* Na2MnGeS4 in I-42m, tetragonal, (110)-plane biaxial strain: -3.6%, cell clamped out of plane: MACE-MPA-0 (machine-learned potential) energy relative to the unstrained structure 14.61 meV/atom, average in-plane stress (σxx + σyy)/2 (tensile > 0) -3.245 GPa
* H-phase Ti2AlC: DFT (LDA) density of states within about 0.2 eV of the Fermi energy 0.346 states/eV per atom
* SnZnSeTe in R3m, rhombohedral: PBE+D3(BJ) calculated electronic band gap 0.4 eV
* ZrMoN2 in P3m1, trigonal, +3.38% shear deformation between [0001] and [1-100]: DFT (r2SCAN) calculated electronic band gap 0.0 eV
* ordered Pd2Ge0.5Si0.5 in Pmmn, orthorhombic, at 4 GPa: revTPSS density of states within about 0.4 eV of the Fermi energy 0.435 states/eV per atom
* ordered Si0.5Ge0.5 in Imm2, orthorhombic: SevenNet-0 (machine-learned potential) softest optical mode frequency at q = 0 (negative if unstable) 89.62 cm-1
* LiH in Fm-3m, -2% biaxial strain in the (001) plane: rev-vdW-DF2 calculated Eg (direct) 2.987 eV
* ordered Cd0.25Zn0.75O in Amm2, orthorhombic: DFT (r2SCAN) me* 0.12 m0